First-principles data

At the r²SCAN+rVV10 level, rhombohedral ordered SnTe0.875Se0.125 (R3m) shows a ΔH_f of -0.30 eV per atom.

At the r²SCAN+rVV10 level, body-centered cubic yttrium (ISPIN = 1) shows a ΔH_f of 0.14 eV per atom.

At the DFT (r2SCAN) level, monoclinic Ba2LaNbO6 (C2/m) shows a ΔH_f of -3.30 eV per atom.

At the r²SCAN+rVV10 level, tetragonal erbium orthovanadate (I4_1/a) shows a ΔH_f of -3.35 eV per atom.

At the DFT (r2SCAN) level, weberite-type La3TaO7 (Cmcm) shows a ΔH_f of -3.65 eV per atom.

According to DFT (r2SCAN), rhombohedral Rb2TiTeO6 (R3) has a ΔH_f of -2.08 eV per atom.

According to DFT (r2SCAN), hexagonal Zr4Zn3 (P6/mmm) has a ΔH_f of -0.26 eV per atom.

According to DFT (r2SCAN), monoclinic Li3Al2CrO6 (C2/m) has a ΔH_f of -2.78 eV per atom.

At the DFT (r2SCAN) level, tetragonal Sr15Ge16RuO48 (I4mm) shows a ΔH_f of -2.33 eV per atom.

According to DFT (r2SCAN), orthorhombic Sr2IrAl (Amm2) has a ΔH_f of -0.37 eV per atom.

According to DFT (r2SCAN), BaAg3Al2 (Cmcm) has a ΔH_f of -0.29 eV per atom.

According to HSE06+D3, CsYHgS3 (Cmcm) has a ΔH_f of -1.54 eV per atom.

At the rev-vdW-DF2 level, SnSi23Se48 (C2) shows a ΔH_f of -0.36 eV per atom.

At the DFT (r2SCAN) level, Ca2LaRuO6 (Pc) shows a ΔH_f of -2.72 eV per atom.

According to HSEsol, orthorhombic PbGa2Te2Se2 (Pccn) (ISPIN = 1) has a ΔH_f of -0.54 eV per atom.

According to DFT (r2SCAN), orthorhombic LaAl (Cmcm) has a ΔH_f of -0.46 eV per atom.

At the DFT (r2SCAN) level, orthorhombic Cd4OS3 (Pmn2_1) shows a ΔH_f of -0.89 eV per atom.

At the DFT (r2SCAN) level, rhombohedral PrCuAl2 (R-3m) shows a ΔH_f of -0.46 eV per atom.

At the DFT (r2SCAN) level, Hf3CuGa3 (C2/m) shows a ΔH_f of -0.52 eV per atom.

According to hybrid DFT (HSE06), aragonite-type lanthanum borate has a ΔH_f of -3.22 eV per atom.

At the DFT (r2SCAN) level, orthorhombic SrAu3In3 (Pmmn) shows a ΔH_f of -0.56 eV per atom.

At the DFT (r2SCAN) level, tetragonal Ti2PtSi2 (P4/mbm) shows a ΔH_f of -0.94 eV per atom.

At the DFT (r2SCAN) level, monoclinic SrWN3 (P2_1/c) shows a ΔH_f of -0.79 eV per atom.

At the DFT (r2SCAN) level, tetragonal nitinol (P4/mmm) (ISPIN = 1) shows a ΔH_f of -0.34 eV per atom. Experimentally, TiNi (B2, Pm-3m) has a formation enthalpy of -67.7 kJ/mol (298.15 K, calorimetry).

According to DFT (r2SCAN), trigonal LiZr36 (P-3m1) (ISPIN = 1) has a ΔH_f of 0.08 eV per atom.

According to DFT (r2SCAN), monoclinic Ag4P2S7 (C2/c) has a ΔH_f of -0.26 eV per atom.

According to r²SCAN+rVV10, ZrCoSi (Pnma) has a ΔH_f of -0.83 eV per atom.

According to r²SCAN+rVV10, monoclinic Ca4Al2Si2O11 (C2) has a ΔH_f of -3.35 eV per atom.

According to DFT (r2SCAN), rhombohedral AgGeAsS (R3m) has a ΔH_f of -0.15 eV per atom.

At the r²SCAN+D4 level, orthorhombic TiSe5 (Cmcm) shows a ΔH_f of -0.65 eV per atom.

According to hybrid DFT (HSE06), trigonal CaMg2P2 (P-3m1) has a ΔH_f of -1.08 eV per atom.

According to r²SCAN+rVV10, triclinic MgC20N2F28 (P-1) has a ΔH_f of -1.22 eV per atom.